Simulation summary

| crystal | case | method | remark | result |
|---|---|---|---|---|
| OH/H-terminated Si(100)-(2×1) (one of each per dimer, all OH on the same side of the dimer row) | reaction Ru(dmbd)(CO)3 → Ru(dmbd)(CO)2* + CO (Ru(dmbd)(CO)3 = tricarbonyl(2,3-dimethylbutadiene)ruthenium), 1.18 nm² cell, gas at 10 Pa | transition-state theory on HSE06-D3(BJ)//r²SCAN+rVV10 | not checked against measurements; with estimated vibrations | Arrhenius-form activation energy for release of the gaseous product from the surface at 250 °C 0.09 eV; log10 of the first-order rate constant for desorption of the gaseous product in s⁻¹ at 250 °C 12.4 |
| amorphous TiO$_{2}$ with 4.1 OH per nm², functionalized through O-H* + Ru(cymene)(chd) → O-Ru(cymene)(chd·H)*, chd = cyclohexadiene | reaction Ru(cymene)(chd·H)* + H2 → RuH(cymene)* + chd·H2, 1.46 nm² cell, gas at 10 Pa | transition-state theory on r²SCAN+rVV10 | not checked against measurements; one patch of a glass that a learned potential made | Arrhenius-form activation energy for release of the gaseous product from the surface at 250 °C 0.86 eV; log10 of the attempt frequency for desorption of the volatile product in s⁻¹ at 250 °C 17.0; log10 of the first-order rate constant for desorption of the gaseous product in s⁻¹ at 250 °C 8.7 |
| dried amorphous SiO$_{2}$ surface exposing strained Si sites (free OH density 1.4 nm⁻²) | reaction O-H* + RuCp2 → O-Ru(C5H5)* + CpH (RuCp2 = bis(cyclopentadienyl)ruthenium), 1.45 nm² cell, gas at 10 Pa | transition-state theory on r²SCAN+rVV10 | not checked against measurements; one patch of a glass that a learned potential made; the slab has a lower form | Arrhenius-form activation energy for release of the gaseous product from the surface at 250 °C 1.54 eV; log10 of the attempt frequency for desorption of the volatile product in s⁻¹ at 250 °C 18.5; log10 of the first-order rate constant for desorption of the gaseous product in s⁻¹ at 250 °C 3.6 |
| amorphous Si3N4 with 4.3 NH2 and 4.3 NH per nm² | reaction [C8H17O3P]H* + Ru(EtCp)2 → [C8H17O3P]Ru(EtCp)* + EtCpH (Ru(EtCp)2 = bis(ethylcyclopentadienyl)ruthenium) at a full inhibitor layer of octylphosphonic acid (bound by OctPO3H2 + NH2* → PC8H18O3* + NH3; 4.3 per nm²), less one molecule per cell,, 1.16 nm² cell, gas at 10 Pa | transition-state theory on rev-vdW-DF2//r²SCAN+rVV10 | not checked against measurements; its edge-sharing tetrahedra may be unusually reactive; one patch of a glass that a learned potential made; the reference layer relaxed to a lower form; the separated products may be too high; the slab has a lower form; with estimated vibrations | Arrhenius-form activation energy for release of the gaseous product from the surface at 250 °C 1.67 eV; log10 of the first-order rate constant for desorption of the gaseous product in s⁻¹ at 250 °C 2.6 |
| Cu (111), bare | reaction C12H28NSi* + H2 → SiMe2(nOct)(NMe2) + H* at a full inhibitor layer of (dimethylamino)dimethyl(octyl)silane (bound by SiMe2(nOct)(NMe2) → SiC12H28N* + ½ H2; 1.3 per nm²), 1.48 nm² cell, gas at 10 Pa | transition-state theory on rev-vdW-DF2//r²SCAN+rVV10 | r2SCAN+rVV10 missed its lab check on layers' densities and losses | Arrhenius-form activation energy for release of the gaseous product from the surface at 250 °C 1.29 eV; log10 of the first-order rate constant for desorption of the gaseous product in s⁻¹ at 250 °C 7.8 |
| amorphous HfO2 with 6.7 OH per nm², carrying the product of Mo(cht)(CO)3 → Mo(cht)(CO)2* + CO | reaction Mo(cht)(CO)2* + H2 → Mo(cht)(CO)2(H2) (which leaves the surface), 1.19 nm² cell, gas at 10 Pa | transition-state theory on ωB97M-V//r²SCAN+rVV10 | not checked against measurements; one patch of a glass that a learned potential made; the precursor's own reaction is doubtful; the reference surface relaxed to a lower form; the surface rearranged as it relaxed | Arrhenius-form activation energy for release of the gaseous product from the surface at 250 °C 0.96 eV; log10 of the first-order rate constant for desorption of the gaseous product in s⁻¹ at 250 °C 8.5 |
| bare Ru(0001) | reaction [C6H6O3P]* + Ru(tmm)(CO)3 → [C6H6O3P]Ru(tmm)(CO)2* + CO (Ru(tmm)(CO)3 = tricarbonyl(trimethylenemethane)ruthenium) at a full inhibitor layer of phenylphosphonic acid (bound by PhPO3H2 → PC6H6O3* + ½ H2; 1.9 per nm²), 1.57 nm² cell, gas at 10 Pa | transition-state theory on optB88-vdW//r²SCAN+rVV10 | not checked against measurements; with estimated vibrations | Arrhenius-form activation energy for release of the gaseous product from the surface at 250 °C 0.45 eV; log10 of the first-order rate constant for desorption of the gaseous product in s⁻¹ at 250 °C 10.2 |